Simulation summary

## Be2S5SnZn2 (space group No. 44)
r²SCAN results
hole eff. mass (directional harmonic avg.): 0.690 m0